Computed values

| Compound | Space group | System | Functional | Remark | Result |
|---|---|---|---|---|---|
| WSSe | Pm, No. 6 | - | r2SCAN+D3(BJ)-ATM | - | average volume per atom 20 Å³/atom |
| TaWS4 | P-6m2 | I substituting for S (next to 3 Ta), 1 in 16 | r2SCAN | - | density of states N(E) averaged over approximately E_F ± 0.4 eV 0.232 states/eV per atom |
| TaVN2 | Amm2, No. 38 | - | r2SCAN | - | density of states N(E) averaged over approximately E_F ± 0.4 eV 0.119 states/eV per atom |
| α-molybdenum monoboride | - | (110) slab, 4.4 Å thick layer | PET-OMAD-S (machine-learned potential) | - | γ_surf 2.9 J/m2 |
| Al6Sb4AsP | C222 | - | PBE | - | CBM effective mass 0.13 m_e |
| HfTiC | R3m, No. 160 | (0001) biaxial strain, ε_∥ = +0.5% | PBE | - | density of states N(E) averaged over approximately E_F ± 0.4 eV 0.588 states/eV per atom |
| In3P2As | I-4m2 | (100) surface, 4.3 Å film | vdW-DF-cx | - | CBM depth below vacuum 3.5 eV |
| AlGaP2 | P-4m2, No. 115 | Al_Ga⁰ (site 1 of 2), 24-atom supercell, referenced to the pure elements | revPBE+D3 | doubtful: it includes the strain energy of another functional's geometry | ΔE_f -0.4 eV |
| B2NP | P3m1, No. 156 | - | PET-OMAD-S (machine-learned potential) | - | formation energy per atom -0.4 eV/atom |
| AgAl6 | C2/m | (100) surface, 13.0 Å film | PBEsol | - | average distance from each atom to its closest neighbor 2.747 Å; height difference between the highest and lowest nuclei in the film 12.23 Å; minimum interatomic distance 2.695 Å |
| Cd2PCl | P3m1, No. 156 | - | LDA | - | calculated band gap 0.0 eV |
| cesium hexafluoronickelate(IV) | Fm-3m, No. 225 | (110) slab, 9.4 Å thick layer | PET-OMAD-S (machine-learned potential) | - | γ_surf 0.1 J/m2 |
| Hf2S3Se | P3m1, No. 156 | V_Se⁰, 24-atom supercell, referenced to the pure elements | r2SCAN+rVV10 | doubtful: it includes the strain energy of another functional's geometry | ΔE_f 1.9 eV |
| Mg2Hg2TeSe3 | R3m, No. 160 | P_Se (site 2 of 3), 1-in-12 replacement | MACE-MPA-0 (machine-learned potential) | - | ΔE_sub 1.1 eV |
| TiWSi4 | F222, No. 22 | (110) slab, 6.0 Å thick layer | PBE | doubtful: it includes the strain energy of another functional's geometry | γ_surf 2.4 J/m2 |
| HfTiV2O8 | C222, No. 21 | - | rSCAN | doubtful: it includes the strain energy of another functional's geometry | mixing enthalpy with respect to I-4m2 TiVO4 and I-4m2 HfVO4 0.466 meV/atom |